Calculated properties

non-crystalline In–Ga–Zn oxide with [In]:[Ga]:[Zn] = 5:1:3, O atom (bonded to 2 In and 1 Zn; to 2 In and 2 Zn without the defect; 2.92 Å from the defect) at an O vacancy holding two H (charge 0; as two H on metals; the missing O was bonded to 3 In and 1 Zn; nearest metals In at 1.9 Å, In at 2.5 Å, In at 2.5 Å, Zn at 2.6 Å and In at 3.6 Å) by HSE06 on r²SCAN geometries (remark: such values missed their lab check; a learned potential made the glass) -> quadrupole coupling C_Q of ¹⁷O 5.16 MHz
Fe(PH3)(CO)4 crystal, molecular crystal, space group Cc, 2 formula units per primitive cell by rev-vdW-DF2 (remark: this method missed its lab check on differences between like compounds; melting and decomposition are ignored; this method overstates metal-organics' vapor pressures, on average over tenfold; this functional's sublimation energies depend on the pseudopotentials) -> log10 of the vapor pressure in Pa (-50 °C) -1.2, log10 of the vapor pressure in Pa (0 °C) 1.9, log10 of the vapor pressure in Pa (25 °C) 3.0, log10 of the vapor pressure in Pa (50 °C) 4.0, sublimation temperature at a vapor pressure of 1 Torr 278 K
gaseous ScCp2Cl, 10 Pa mixed with 100 Pa of N2 by unimolecular rate theory on ωB97M-V//PBE0-D3(BJ) (remark: this method missed its lab check on main-group rates; faster routes may be missing; unsure, as CCSD(T) disagrees) -> log10 of an upper bound on the total one-step unimolecular decomposition rate in s⁻¹ (100 °C) -39.3, log10 of an upper bound on the total one-step unimolecular decomposition rate in s⁻¹ (200 °C) -24.9, log10 of an upper bound on the total one-step unimolecular decomposition rate in s⁻¹ (300 °C) -15.9, log10 of an upper bound on the total one-step unimolecular decomposition rate in s⁻¹ (400 °C) -10.5, temperature at which an upper bound on the total one-step unimolecular decomposition rate reaches 0.01 s⁻¹ 655 °C
molybdenum at a Σ7 (0001) twist boundary in hexagonal close-packed ruthenium, on Ru sites, solute coverage 2.26 atoms/nm² by r²SCAN + Landauer transport (remark: this method missed its lab check on pure metals' clean boundaries; may not be converged) -> specific resistance added to the clean boundary's 0.041 fΩ m², specific resistance 0.668 fΩ m², mean electron reflection probability 53.0 %, Landauer conductance per area 0.7930 ×10¹⁵ S/m²
polar orthorhombic ZrO2 (space group 29) with a cation-site Si fraction of 3.12%, zero stress, single Zr31SiO64 SQS, homogeneous polarization switching via the tetragonal phase by r²SCAN+rVV10 (remark: not checked against measurements) -> energy of the reversed state relative to the start, with the dopants left in place 0.2 meV per formula unit, spontaneous polarization (half the charge switched along c) 47.5 μC/cm²
bond scission of adsorbed CH3CHCH2 that gives CH3CHCH* and H* on nickel (111) by rev-vdW-DF2 (remark: this method missed its lab check) -> activation barrier from the adsorbed reactant 0.55 eV, energy of the transition state relative to the gas-phase reactant -0.56 eV
gas-phase dissociation Zr(NEt2)4 → Zr(NEt2)3 + NEt2 by r²SCAN-D4//ωB97X-D3(BJ) (remark: not checked against measurements) -> bond dissociation energy at 0 K 3.46 eV
Si(100) (2×1) reconstructed surface with every dimer atom capped by one H, reaction Si-H* + hexyne → Si-(hexyne·H)* (hexyne = 3-hexyne), 1.18 nm² supercell by optB88-vdW//r²SCAN+rVV10 (remark: r2SCAN+rVV10 missed its lab check on barriers; a higher saddle may lie on the way; an unconfirmed saddle) -> activation barrier (from the adsorbed state) 1.22 eV, transition-state energy (relative to the separated reactants) 0.71 eV
gas-phase reaction Si(CH3)3(NHSi(CH3)3) + cyclo[OSiH2OSiH2OSiH2OSiH2] → Si(CH3)3(NHSiH2OSiH2OSiH2OSiH2OSi(CH3)3), second reactant: a molecular model of a siloxane ring of four Si; surface modeled: silica by transition-state theory with Eckart tunneling on r²SCAN-D4//ωB97X-D3(BJ) (remark: not checked against measurements) -> log10 of the rate constant in cm³ molecule⁻¹ s⁻¹ (100 °C, high-pressure limit) -34.9, log10 of the rate constant in cm³ molecule⁻¹ s⁻¹ (200 °C, high-pressure limit) -31.3, log10 of the rate constant in cm³ molecule⁻¹ s⁻¹ (300 °C, high-pressure limit) -28.9, log10 of the rate constant in cm³ molecule⁻¹ s⁻¹ (400 °C, high-pressure limit) -27.1
the gas-phase reaction NbF5(thf) → NbF5 + THF, thf: tetrahydrofuran by a collision-limit estimate on ωB97M-V//PBE0-D3(BJ) (remark: not checked against measurements) -> log10 of an upper bound on the high-pressure rate constant in s⁻¹ (200 °C) 5.9, log10 of an upper bound on the high-pressure rate constant in s⁻¹ (300 °C) 8.1, log10 of an upper bound on the high-pressure rate constant in s⁻¹ (400 °C) 9.6
process e⁻ + Ni(CO)3(OH2) → Ni(CO)3⁻ + H2O (DEA, gas phase) by B2GP-PLYP-D3(BJ)//ωB97X-D3(BJ) (remark: not checked against measurements; spin-contaminated) -> thermochemical threshold energy at 0 K -0.45 eV
CF3 adsorbed on α-cristobalite SiO2(101) with 4.9 single silanols per nm², coverage 0.61 per nm², reacted: split into CHOF2 (with OH from the surface, unbound) and F (on Si), 1 C-F bond opened by ωB97M-V//r²SCAN+rVV10 (remark: the same calculation in r2SCAN+rVV10 missed its lab check; other products may be lower) -> reactive adsorption energy from the gas (negative if exothermic) -1.08 eV
gas-phase dissociation Ta(NtBu)(OH)⁻ → Ta(NtBu)⁻ + OH by ωB97M-V//ωB97X-D3(BJ) (remark: not checked against measurements) -> dissociation energy at 0 K 5.67 eV
S_Al in Al3Sc(111) (Al/Sc-terminated, site depth 2.5 Å) by RPBE on rescaled rev-vdW-DF2 geometries (remark: the same calculation in rev-vdW-DF2 missed its lab check on pure metals) -> substitution energy (S taken from gaseous H2S minus H2, Al returned to solid Al) 0.30 eV, segregation energy (from the like site 4.9 Å deep, negative if this site is favored) -0.35 eV
HfO2 [Pca21], Ir on Hf's site by r²SCAN with HSE06 band edges (remark: spin-orbit coupling matters here, and is left out; less sure for a partly filled d or f shell; the host's gap may be too narrow) -> transition level above valence band (-1/-3) 4.02 eV, transition level below conduction band (-1/-3) 2.07 eV
reaction Mo(PhEt)2* → Mo(PhEt)* + PhEt* on Mo(110), PhEt: ethylbenzene by RPBE//rev-vdW-DF2 (remark: the path may rise further; only an estimate, as no saddle converged; the reactant is unbound in this method, so this means little) -> activation barrier from the adsorbed reactant 1.12 eV
non-crystalline In–Ga–Zn oxide with [In]:[Ga]:[Zn] = 2:1:2, O atom (bonded to 4 In at 2.15 to 2.35 Å), non-defective cell, melt-quench realization 3 by r²SCAN (remark: such values missed their lab check; a learned potential made the glass) -> quadrupole coupling C_Q of ¹⁷O -3.12 MHz, field-gradient asymmetry η 0.53
elementary step Ta(CH3)(NH3)Cl2(ad) → Ta(NH3)Cl2(ad) + CH3(ad) on ε-TaN(10-11) terminated by N atoms by harmonic transition-state theory on optB88-vdW//rev-vdW-DF2 (remark: the same calculation in rev-vdW-DF2 missed its lab check on barriers) -> log10 of the forward rate constant in s⁻¹ (200 °C) 10.1, log10 of the forward rate constant in s⁻¹ (300 °C) 10.8, log10 of the forward rate constant in s⁻¹ (400 °C) 11.2, log10 of the backward rate constant in s⁻¹ (300 °C, per site at unit coverages) 5.2
polar orthorhombic (Pca21) ZrO2 with Gd on 6.25% of the cation sites and compensating vacancies on 1.56% of the O sites, (001) film at -3% biaxial strain, one quasi-random Zr30Gd2O63 cell by r²SCAN+rVV10 -> volume per cation site 33.04 Å³, mean polar displacement of the anions from their fluorite sites 0.263 Å, mean in-plane stress (positive if tensile) -14.2 GPa
interstitial H in amorphous In-Ga-Zn oxide (In:Ga:Zn = 3:1:2), charge -1, as a hydroxyl whose O is bonded to In at 2.13 Å, In at 2.14 Å, Zn at 2.36 Å, with the next O 1.58 Å from H by r²SCAN (remark: a learned potential made the glass; this method's wavenumbers just missed their lab check) -> harmonic O-H stretch wavenumber 2950 cm-1, O-H bond length 1.003 Å, Bader charge of H 0.63 e
non-crystalline In–Ga–Zn oxide with [In]:[Ga]:[Zn] = 1:3:6, O atom (bonded to 1 Ga and 2 Zn at 1.83 to 2.13 Å), non-defective cell, melt-quench realization 2 by LAK on r²SCAN geometries (remark: such values missed their lab check; a learned potential made the glass) -> quadrupole coupling C_Q of ¹⁷O 5.16 MHz
electron-impact fragmentation of HfCl3I gas into the cation HfCl3⁺ and the atomic anion I⁻ by PBE0-D3(BJ)//ωB97X-D3(BJ) (remark: not checked against measurements) -> thermochemical threshold energy at 0 K 8.48 eV
gas-phase reaction NiHI → Ni + HI by PBE0-D3(BJ) -> magnitude of the transition state's imaginary frequency 119 cm-1, Ni-H distance in the transition state (breaking bond) 1.639 Å, Ni-I distance in the transition state (breaking bond) 3.314 Å, I-H distance in the transition state (forming bond) 1.775 Å
LaAlO3 perovskite, monodomain epitaxial (111) film, misfit strain 0%, C2/c symmetry, a ≤ b ≤ c in pseudocubic notation, at 0 K and constant strain by PBEsol (remark: not checked against measurements) -> mean static permittivity 26.9, static permittivity normal to the film 25.4, static permittivity along a 26.3, static permittivity along b 27.2, static permittivity along c 27.2